Within HSE06, the point defect H_i in VGaO4 (space group C2/m, no. 12) is found to have a transition level above valence band (+1/0) of 2.40 eV and a transition level below conduction band (+1/0) of 1.31 eV.

Within HSE06, the point defect Sc_i in perovskite ScYO3 is found to have a transition level above valence band (+3/+2) of 4.35 eV, a transition level below conduction band (+3/+2) of 1.98 eV, a transition level above valence band (+2/+1) of 4.85 eV, a transition level below conduction band (+2/+1) of 1.48 eV, a transition level above valence band (+1/0) of 5.34 eV and a transition level below conduction band (+1/0) of 0.99 eV.

Within PBE0, the (Y_Al + Zn_Al) complex in α-Al2O3 (space group R-3c, no. 167) is found to have a transition level above valence band (+2/+1) of 0.49 eV, a transition level above valence band (+1/0) of 1.05 eV and a transition level above valence band (0/-1) of 1.64 eV.

The point defect La_Ba in MgBaTe2 (space group Pnma, no. 62) was studied in HSE06, where its transition level above valence band (+1/0) equals 1.93 eV and its transition level below conduction band (+1/0) equals 0.02 eV.

The point defect V_Se in ScPSe3S (space group P-1, no. 2) (on the 2i (0.12, 0.54, 0.79) site) was studied in DD-RSH-CAM (remark: further charges may be stable), where its transition level above valence band (+2/+1) equals 0.35 eV, its transition level below conduction band (+2/+1) equals 2.00 eV, its transition level above valence band (+1/0) equals 0.77 eV and its transition level below conduction band (+1/0) equals 1.58 eV.

A vacancy of O next to a vacancy of O in α-quartz SiO2 (space group P3221) was studied in r2SCAN (remark: at or just beyond a band edge in HSE06), where its transition level above valence band (-1/-2) equals 7.06 eV.

The point defect V_O in A-type Dy2O3 (Wyckoff site 1a, x = 0, y = 0, z = 0) was studied in r2SCAN with HSE06 band edges (remark: further charges may be stable; 4f levels left out), where its transition level above valence band (+2/0) equals 4.17 eV and its transition level below conduction band (+2/0) equals 1.58 eV.

Within HSE06, Ag vacancy in AgBi2Se3Cl (space group P21/m) is found to have a transition level above valence band (+1/-1) of 0.16 eV and a transition level below conduction band (+1/-1) of 0.94 eV.

Within HSE06, the point defect Cr_Hf in ZrHf7O16 (space group P1, no. 1) (Wyckoff site 1a, x = 0.53, y = 0.03, z = 0.56) is found to have a transition level above valence band (+2/+1) of 0.40 eV, a transition level below conduction band (+2/+1) of 5.50 eV, a transition level above valence band (+1/0) of 0.97 eV, a transition level below conduction band (+1/0) of 4.94 eV, a transition level above valence band (0/-1) of 1.62 eV and a transition level below conduction band (0/-1) of 4.29 eV.

Within PBE0, the (Si_Hf + Ti_Hf) complex in HfO2 (space group Pca21, no. 29) (remark: the host may rearrange around Si_Hf–Ti_Hf(+2)) is found to have a transition level above valence band (+2/+1) of 0.99 eV.

Within r2SCAN with HSE06 band edges, the point defect Ho_Ca in Ca3SrGe2 (space group Pmc21, no. 26) (Wyckoff site 2a, x = 0, y = 0.33, z = 0.37) (remark: 4f levels left out) is found to have a transition level above valence band (+1/0) of 0.81 eV and a transition level below conduction band (+1/0) of 0.01 eV.

P on Nb's site in ferroelectric LiNbO3 (space group R3c) was studied in HSE06, where its transition level above valence band (+4/+2) equals 1.50 eV, its transition level below conduction band (+4/+2) equals 3.63 eV, its transition level above valence band (+2/0) equals 1.90 eV and its transition level below conduction band (+2/0) equals 3.22 eV.

Sn on As's site in α-As2Te3 (space group C2/m) (site 4i at 0.29 0 0.86) was studied in HSE06, where its transition level above valence band (+1/0) equals 0.45 eV, its transition level below conduction band (+1/0) equals 0.29 eV, its transition level above valence band (0/-1) equals 0.48 eV and its transition level below conduction band (0/-1) equals 0.26 eV.

The point defect Mg_In in In4CdAs4Se (space group R3m, no. 160) (Wyckoff site 3a, x = 0, y = 0, z = 0.6) was studied in r2SCAN+rVV10 with HSE06 band edges, where its transition level above valence band (0/-1) equals 0.04 eV and its transition level below conduction band (0/-1) equals 0.39 eV.

Within r2SCAN+rVV10 with HSE06 band edges, the point defect Pm_Mo in MoSeS (space group P-6m2, no. 187) (Wyckoff site 1a, x = 0, y = 0, z = 0) (remark: further charges may be stable; 4f levels left out) is found to have a transition level above valence band (0/-1) of 0.08 eV and a transition level below conduction band (0/-1) of 0.91 eV.

Within HSE06, interstitial P in In7GaP8 (space group F-43m) is found to have a transition level above valence band (+1/0) of 0.84 eV, a transition level below conduction band (+1/0) of 0.57 eV, a transition level above valence band (0/-1) of 1.35 eV and a transition level below conduction band (0/-1) of 0.06 eV.

The point defect H_i in Mo3Y2O12 (space group P-421m, no. 113) was studied in r2SCAN with HSE06 band edges (remark: further charges may be stable), where its transition level above valence band (+1/0) equals 3.32 eV and its transition level below conduction band (+1/0) equals 1.70 eV.

Within HSE06, the (V_Ge + V_O) complex in tetragonal GeO2 (remark: v_Ge–v_O(+2) can rearrange into a lower defect; the host may rearrange around v_Ge–v_O(+2); a lower state of v_Ge–v_O(+2) may be missing; the host may rearrange around v_Ge–v_O(+1); v_Ge–v_O can rearrange into a lower defect) is found to have a transition level above valence band (+2/+1) of 0.82 eV and a transition level below conduction band (+2/+1) of 2.92 eV.

Within r2SCAN+rVV10 with HSE06 band edges, the point defect Cu_i in PNF2 (space group Cmc21, no. 36) is found to have a transition level above valence band (+1/-1) of 3.78 eV and a transition level below conduction band (+1/-1) of 3.88 eV.

Within HSE06, the point defect H_i in AlIn7As8 (space group F-43m, no. 216) is found to have a transition level above valence band (+1/0) of 0.69 eV and a transition level below conduction band (+1/0) of 0.00 eV.

Within r2SCAN with HSE06 band edges, La on Ca's site in CaCuN (space group P42/mmc) (remark: further charges may be stable) is found to have a transition level above valence band (+1/0) of 1.37 eV and a transition level below conduction band (+1/0) of 0.01 eV.

The point defect V_O in M-Nb2O5 (at fractional coordinates (0.07, 0.21, 0), position 16l) was studied in HSE06 (remark: further charges may be stable; By its imaginary polar vibration the perfect crystal would distort at 0 K, and these numbers are for the undistorted form), where its transition level above valence band (+2/+1) equals 2.85 eV, its transition level below conduction band (+2/+1) equals 0.00 eV, its transition level above valence band (+1/0) equals 2.85 eV and its transition level below conduction band (+1/0) equals 0.00 eV.

The point defect H_i in CaB4O7 (space group Pmn21, no. 31) was studied in HSE06, where its transition level above valence band (+1/-1) equals 4.88 eV and its transition level below conduction band (+1/-1) equals 3.71 eV.

Within r2SCAN with HSE06 band edges, the point defect V_O in beta-TaLi3O4 (8f (0.2, 0.12, 0.37)) (remark: further charges may be stable) is found to have a transition level above valence band (-1/-2) of 5.59 eV and a transition level below conduction band (-1/-2) of 0.62 eV.

The point defect N_O in ReNa3Rb2O6 (space group C2/m, no. 12) (Wyckoff position 8j (0.22, 0.37, 0.7)) was studied in HSE06, where its transition level above valence band (+3/+2) equals 0.06 eV, its transition level below conduction band (+3/+2) equals 3.48 eV, its transition level above valence band (+2/+1) equals 1.69 eV, its transition level below conduction band (+2/+1) equals 1.85 eV, its transition level above valence band (+1/0) equals 2.09 eV and its transition level below conduction band (+1/0) equals 1.45 eV.

Within r2SCAN, Hf on Y's site next to interstitial H in cubic Y2O3 (space group Ia-3) (remark: at or just beyond a band edge in HSE06) is found to have a transition level above valence band (-1/-2) of 5.07 eV.

Within r2SCAN with HSE06 band edges, the point defect N_As in BiIr2Ti2As (space group Pm, no. 6) (Wyckoff site 1a, x = 0.99, y = 0, z = 0.51) (remark: further charges may be stable) is found to have a transition level above valence band (-1/-2) of 0.33 eV, a transition level below conduction band (-1/-2) of 0.91 eV, a transition level above valence band (-2/-3) of 0.77 eV and a transition level below conduction band (-2/-3) of 0.47 eV.

The point defect Se_Sb in Sb8Se3S9 (space group P-1, no. 2) (on the 2i (0.36, 0.17, 0.47) site) was studied in HSE06, where its transition level above valence band (+1/-1) equals 0.58 eV and its transition level below conduction band (+1/-1) equals 1.10 eV.

The point defect As_Ga in CuAu-I AlGaAs2 was studied in HSE06, where its transition level above valence band (+2/+1) equals 0.53 eV, its transition level below conduction band (+2/+1) equals 1.31 eV, its transition level above valence band (+1/0) equals 0.92 eV and its transition level below conduction band (+1/0) equals 0.92 eV.

The point defect V_O in WSb2O6 (space group P-1, no. 2) (on the 2i (0.31, 0.12, 0.44) site) was studied in DD-RSH-CAM (remark: further charges may be stable), where its transition level above valence band (+2/0) equals 2.56 eV and its transition level below conduction band (+2/0) equals 0.41 eV.

Within DD-RSH-CAM, the point defect Co_La in tetragonal LaOF (space group P4/nmm, no. 129) (remark: further charges may be stable) is found to have a transition level above valence band (+1/0) of 1.59 eV, a transition level below conduction band (+1/0) of 6.47 eV, a transition level above valence band (0/-1) of 4.05 eV, a transition level below conduction band (0/-1) of 4.01 eV, a transition level above valence band (-1/-2) of 5.47 eV and a transition level below conduction band (-1/-2) of 2.59 eV.

C on O's site in ZrP2O7 (space group Pnnm) (site 2c at 0 0.5 0) was studied in HSE06 (remark: further charges may be stable; The perfect crystal gains by a distortion that a defect or a carrier set off in another calculation, so it is probably unstable at 0 K, and these numbers are for the undistorted form), where its transition level above valence band (+2/0) equals 2.29 eV, its transition level below conduction band (+2/0) equals 3.78 eV, its transition level above valence band (0/-1) equals 3.83 eV, its transition level below conduction band (0/-1) equals 2.24 eV, its transition level above valence band (-1/-2) equals 4.84 eV and its transition level below conduction band (-1/-2) equals 1.23 eV.